| Crystal | Space group | System | Functional | Remark | Result | measured |
|---|---|---|---|---|---|---|
| zirconium tungsten nitride ZrW₂N₃ | Cmc2₁, #36 | - | PET-MAD-S 1.6 (machine-learned potential) | - | enthalpy of formation -0.7 eV atom⁻¹ | - |
| ordered Hf₀.₅Ti₀.₅O₂ | P4/nbm, #125 | - | MACE-MPA-0 (machine-learned potential) | - | average volume per atom 11 Å3/atom | - |
| ordered Hf₀.₅Zr₀.₅SSe | Pm, #6 | point defect S_Se⁰ (next to 2 Hf and 1 Zr), 24-atom supercell, referenced to the pure elements | r2SCAN+D3(BJ) | - | formation enthalpy -0.5 eV | - |
| TiSiO4 | Cmmm | Ta substituting for Ti, 1 in 4 | LDA | - | substitution energy 0.6 eV | - |
| (001) face-centered cubic Au surface | - | slab thickness = 6.1 Å | PBE | doubtful: it includes the strain energy of another functional's geometry | surface energy 0.9 J/m2 | Au (Fm-3m): mean surface energy = 1.4 J/m² (solid-vapor) |
| Co | - | thin (0001)-oriented layer, slab thickness of about 8 Å | PBEsol | - | density of states N(E) averaged over approximately E_F ± 0.2 eV 0.819 states/eV per atom; spin polarisation in the vicinity of the Fermi level -62.87 %; largest local spin magnetic moment μ_spin 1.690 μ_B | - |
| (112̄0) Nb₃CN₂ surface | P6̄m2, #187 | slab thickness = 9.0 Å | r2SCAN+D3(BJ) | - | density of states N(E) averaged over approximately E_F ± 0.2 eV 0.460 states/eV per atom | - |
| hafnium sulfide HfS₂ | I4̄2d, #122 | - | r2SCAN | doubtful | cell parameter a 5.877 Å | - |